Simulation summary

tetragonal Ta3CuZn2 [P4/mmm] | PET-OMat-S (machine-learned potential) | V/N 15.8 Å^3/atom
monoclinic AgAsO3 [C2/m] | AM05 (remark: doubtful: it includes the strain energy of another functional's geometry) | formation energy -0.78 eV atom⁻¹
cubic K2SnH6 [Fm-3m] | DFT (PBEsol) | effective mass of electrons 0.38 m₀
cubic Ba2ZnSeO6 [Fm-3m] | DFT (PBEsol) | V/N 12.5 Å^3/atom
tetragonal CaRu2SiGe [I4mm] | SevenNet-l3i5 (machine-learned potential) | lowest zone-centre optic mode frequency (negative when imaginary) 118.1 cm⁻¹
rhombohedral SrCaNBr [R3m] | BLYP+D3(BJ) | V/N 21.7 Å^3/atom
tetragonal TbRu2B2 [I4/mmm], lattice fixed to that of TbFe2B2 | PBEsol+SOC | total magnetic moment per atom 1.21 μ_B/atom
cubic Pd3Ge [Pm-3m], lattice fixed to that of Pd3Sn | hybrid DFT (HSE06) | lowest zone-centre optic mode frequency (negative when imaginary) -70.70 cm⁻¹
monoclinic Ag2CO3 (silver(I) carbonate) [P2_1/m], shear strain of +2.25% between the [001] and [010] directions | DFT (r2SCAN) | mean nearest-neighbour distance 1.597 angstrom | shortest C nearest-neighbour distance 1.282 angstrom | d_max from C to its first coordination shell 1.296 angstrom
2H-tungsten telluride | LMBJ | calculated bandgap energy 0.97 eV [observed: WTe2 (1T'): band gap 0.06 eV (monolayer, film, epitaxial, approximate, spin-orbit gap, STS and ARPES)]
HfZr2MoN4 [P-6m2] | DFT (r2SCAN) | V/N 11.4 Å^3/atom
orthorhombic ordered Cd0.5Hg0.5S0.5Te0.5 [Pmm2] | DFT (r2SCAN) | V/N 30.3 Å^3/atom
monoclinic SbS2 [C2/m], -0.5% biaxial strain parallel to (001) | PET-MAD-S 1.6+D3(BJ) (machine-learned potential) | V/N 22.9 Å^3/atom
monoclinic Cu4Pt [C2/m] | DFT (LDA) | density of states N(E) averaged over approximately E_F ± 0.2 eV 0.336 states/eV per atom
SrGaSb [P3m1] | hybrid DFT (HSE06) | calculated min. direct gap 0.791 eV
rhombohedral ordered Ga0.25Al0.75As0.75Sb0.25 [R3m] | DFT (LDA) | calculated bandgap energy 0.58 eV